formula & symmetry & system & theory & result \\
\hline
Mg$_4$Cu$_8$Si$_4$S$_4$SbTe$_{11}$ & No. 8 & - & r²SCAN & lattice parameter along the a axis 13.96 Å; unit cell dimension b 16.86 Å; length of lattice vector c 8.427 Å \\
InSiTe$_3$ & No. 162 & magnesium substituting for indium, Mg doping level: 25% & r²SCAN+D3(BJ) & lattice parameter along the a axis 7.014 Å; length of lattice vector c 7.236 Å; ⟨d⟩ from the doped site to its 6 NNs 2.986 Å; ΔV/V (per-atom volumes) -1.441 % \\
Ba$_2$Ag$_4$Zn$_3$Ga & No. 21 & - & r²SCAN & lattice parameter along the a axis 6.630 Å; unit cell dimension b 6.787 Å; length of lattice vector c 10.35 Å \\
CoPdNi$_2$Si$_4$ & No. 6 & platinum substituting for nickel (6-fold site), Pt doping level: 25% & r²SCAN & lattice parameter along the a axis 5.312 Å; unit cell dimension b 3.343 Å; length of lattice vector c 5.838 Å; ⟨d⟩ from the doped site to its 6 NNs 2.423 Å; ΔV/V (per-atom volumes) 3.580 % \\
La$_2$AsBi & No. 166 & - & r²SCAN & lattice parameter along the a axis 4.529 Å; length of lattice vector c 22.41 Å \\
hexagonal perovskite Ba$_5$Ta$_4$O$_{15}$ & - & indium substituting for tantalum (3-fold site), 1/4 substitution & r²SCAN & lattice parameter along the a axis 5.798 Å; length of lattice vector c 12.10 Å; ⟨d⟩ from the doped site to its 3 NNs 2.120 Å; ΔV/V (per-atom volumes) 2.066 % \\
Pd$_7$BiAs$_2$ & No. 69 & - & r²SCAN & lattice parameter along the a axis 5.673 Å; unit cell dimension b 5.988 Å; length of lattice vector c 20.03 Å \\
LaYAgZn & No. 216 & - & r²SCAN & lattice parameter along the a axis 7.407 Å; density ρ 6.556 g/cm^3; mean nearest-neighbour (NN) spacing 3.207 Å; shortest nearest-neighbor distance 3.207 Å \\
LaRhSiN & No. 129 & - & r²SCAN & lattice parameter along the a axis 3.992 Å; length of lattice vector c 8.248 Å; density ρ 7.172 g/cm^3; mean nearest-neighbour (NN) spacing 2.075 Å; shortest nearest-neighbor distance 1.757 Å \\
Cu$_2$MnSiSe$_4$ & No. 121 & antimony substituting for silicon, 1/4 substitution & r²SCAN & lattice parameter along the a axis 5.675 Å; length of lattice vector c 11.06 Å; ⟨d⟩ from the doped site to its 4 NNs 2.650 Å; ΔV/V (per-atom volumes) 2.823 % \\
BaPdGeSi2 & I4mm & As substituting for Ge, 1 in 5 & r²SCAN & lattice parameter along the a axis 4.463 Å; length of lattice vector c 10.40 Å; ⟨d⟩ from the doped site to its 5 NNs 2.708 Å; ΔV/V (per-atom volumes) 0.292 % \\
hexagonal PtSn & - & arsenic substituting for tin, 1/24 substitution & r²SCAN & lattice parameter along the a axis 4.130 Å; length of lattice vector c 5.468 Å; ⟨d⟩ from the doped site to its 6 NNs 2.680 Å; ΔV/V (per-atom volumes) -0.550 % \\
Ba$_2$Al$_4$Si$_3$Ge & No. 21 & - & r²SCAN & lattice parameter along the a axis 6.649 Å; unit cell dimension b 6.703 Å; length of lattice vector c 9.986 Å \\
fluorite CaF$_2$ & - & copper substituting for calcium, 1/8 substitution & HSE06 & lattice parameter along the a axis 5.450 Å; ⟨d⟩ from the doped site to its 8 NNs 2.298 Å; ΔV/V (per-atom volumes) -1.184 % \\
In$_8$PAs$_7$ & No. 8 & sulfur substituting for arsenic (site 4 of 7), 1/21 substitution & r²SCAN & lattice parameter along the a axis 7.471 Å; unit cell dimension b 4.307 Å; length of lattice vector c 28.19 Å; ⟨d⟩ from the doped site to its 4 NNs 2.662 Å; ΔV/V (per-atom volumes) 0.418 % \\
CsScHgF6 & P312 & - & r²SCAN & lattice parameter along the a axis 5.933 Å; length of lattice vector c 6.204 Å \\